Calculated properties

Q: What does DFT (PBEsol) give for Zr substituting for Hf in Hf2TiNi [P4/mmm] (1 in 16)?
A: The near-Fermi-level density of states (DOS, window half-width ≈ 0.4 eV) is 1.051 states/eV per atom.